linear response in r2SCAN predicts that monoclinic Ti6N5 (C2/m, monoclinic) has an EPC constant λ calculated with r2SCAN of 0.50.